| compound | symmetry | system | theory | remark | result |
|---|---|---|---|---|---|
| BiCuSCl2 | Cmcm | free carriers (electrons) | r²SCAN+SOC | The undoped crystal's own electrons and holes change the coefficient by 10 μV/K or more up to 10¹⁹ per cm³ at 600 K and up to 10²⁰ at 900 K, and the second set's often at heavier doping and lower temperature too. Those values hang on the gap, and on giving electrons and holes the same relaxation time. r2SCAN usually makes a gap too narrow. HSE06 gives these bands a gap of 1.26 eV | Seebeck coefficient at 300 K (doping 1e+18 per cm³) -539 μV/K; Seebeck coefficient at 300 K (doping 1e+19 per cm³) -342 μV/K; Seebeck coefficient at 300 K (doping 1e+20 per cm³) -158 μV/K; Seebeck coefficient at 300 K (doping 1e+21 per cm³) -35 μV/K |
| Cs6InAs3 | P21/m | at 300 kelvin | r²SCAN+rVV10 | - | lattice thermal conductivity (a) 0.35 W/(m K); lattice thermal conductivity (b) 0.40 W/(m K); lattice thermal conductivity (c) 0.35 W/(m K) |